Simulation summary

Calculations on the gas-phase ion-pair formation e⁻ + MoO(NMe2) → Mo(NMe2)⁺ + O⁻ + e⁻ with ωB97M-V//ωB97X-D3(BJ) (remark: not checked against measurements) yield a thermochemical threshold at 0 K of 11.22 eV. With B2GP-PLYP-D3(BJ)//ωB97X-D3(BJ), we obtain for dissociative attachment (e + RhO → Rh⁻ + O, gas phase) (remark: not checked against measurements; an atom's spin-orbit lowering may be too small) a thermochemical threshold at 0 K of 3.29 eV. Calculations on the gas-phase dissociative electron attachment e⁻ + AlH2(NHtBu) → AlH(NHtBu) + H⁻ with CCSD(T)//ωB97X-D3(BJ) (remark: not checked against measurements) yield a thermochemical threshold at 0 K of 2.92 eV. Calculations on the gas-phase dissociative ionization e⁻ + Hdmamp → (CH3)2NCHC(CH3)2OH + H⁺ + 2 e⁻ (parent molecule: 1-dimethylamino-2-methyl-2-propanol) with B2GP-PLYP-D3(BJ)//ωB97X-D3(BJ) (remark: this method's mean absolute error is over its lab check's limit) yield a thermochemical threshold at 0 K of 17.40 eV. Calculations on the reaction BH₂(NH₂)(g) + e⁻ → BH₂⁺(g) + NH₂⁻(g) + e⁻ with r2SCAN-D4//ωB97X-D3(BJ) (remark: not checked against measurements) yield a thermochemical threshold at 0 K of 13.79 eV. With B2GP-PLYP-D3(BJ)//ωB97X-D3(BJ), we obtain for the gas-phase dissociative electron attachment e⁻ + Ni(allyl)2 → Ni(allyl)⁻ + allyl (remark: not checked against measurements) a thermochemical threshold at 0 K of 3.23 eV. With ωB97M-V//ωB97X-D3(BJ), we obtain for the gas-phase dissociative ionization e⁻ + Mo(MeCp)(CO)2 → Mo(MeCp)(CO) + CO⁺ + 2 e⁻ (remark: not checked against measurements; a ground state's spin is unsure) a thermochemical threshold at 0 K of 16.17 eV. With PBE0-D3(BJ)//ωB97X-D3(BJ), we obtain for the electron-induced heterolytic dissociation FeH(CO)₂ → FeH(CO)⁻ + CO⁺ in the gas phase (remark: not checked against measurements; a ground state's spin is unsure) a thermochemical threshold at 0 K of 13.95 eV.